TaMo<sub>2</sub>C in P6<sub>3</sub>/mmc, (11-20) face, 6.0-Å-thick slab by GGA-PBEsol => specific surface energy 3.1 J/m^2
SbVO<sub>4</sub> in P2<sub>1</sub>/c, (001) face, 5.2-Å-thick slab by GGA-PBEsol (remark: not the ground state) => CBM depth below vacuum 4.8 eV
PtNi<sub>3</sub>O<sub>6</sub> in R3 by EV93 => maximum local spin moment 1.433 Bohr magnetons
rock-salt YN in Fm-3m, In substituting for Y, 1 in 16 by HSE => calculated max. energy gap near E<sub>F</sub> 1.366 eV, calculated energy gap between occupied and unoccupied states 1.366 eV; vs experiment: undoped YN (Fm-3m): band gap = 1.5 eV
Ga<sub>6</sub>AlP<sub>5</sub>As<sub>2</sub> in Cm, neutral V<sub>As</sub> center (site 2 of 2), calculated in a cell of 42 atoms by HSE => calculated max. energy gap near E<sub>F</sub> 0.913 eV, calculated energy gap between occupied and unoccupied states 0.545 eV, total spin moment m<sub>s</sub> of the cell 1 Bohr magnetons, maximum local spin moment 0.187 Bohr magnetons
CoTeMoO<sub>6</sub> in P2<sub>1</sub>2<sub>1</sub>2, two-dimensional crystal, 1 ML by HSE (remark: not the ground state) => CBM depth below vacuum 4.5 eV
Ta<sub>2</sub>RuAl<sub>3</sub> in P6<sub>3</sub>/mmc by HSE (remark: doubtful: it includes the strain energy of another functional's geometry) => ΔE<sub>f</sub> -0.5 eV atom⁻¹
VCr<sub>5</sub>Pd<sub>2</sub> in P-4m2 by HSE => highest Γ-point phonon frequency of the simulation cell 293.8 cm⁻¹
Ag<sub>7</sub>Al<sub>3</sub> in P-1 by r²SCAN => cell length a 4.102 Å, b 5.685 Å, lattice constant c 7.598 Å
InAl<sub>3</sub>As<sub>2</sub>P<sub>2</sub> in Pmm2 by GFN1-xTB (tight binding) => cell volume per atom 23 Å³ per atom
MnRh2Ga in P4/mmm by r²SCAN => cell length a 4.248 Å, lattice constant c 3.034 Å
CsHBr2 in I4/mcm by r²SCAN => ΔE<sub>f</sub> -1.3 eV atom⁻¹
BeHfSi in P6<sub>3</sub>/mmc, Ga<sub>Si</sub> center, sublattice concentration 1/24 by r2SCAN+SOC (remark: doubtful: it includes the strain energy of another functional's geometry) => substitution energy E<sub>sub</sub> 0.4 eV
Ba<sub>2</sub>Au in I4/mcm by r²SCAN => N(E) within ~0.2 eV of E<sub>F</sub> 0.968 states/eV per atom
Y<sub>4</sub>RuIr in C2/c, Au<sub>Ir</sub> center, sublattice concentration 1/4 by optB88-vdW (remark: doubtful: it includes the strain energy of another functional's geometry) => substitution energy E<sub>sub</sub> 0.5 eV
Au2CuSn3 in C2/m by r²SCAN => ΔE<sub>f</sub> -0.1 eV atom⁻¹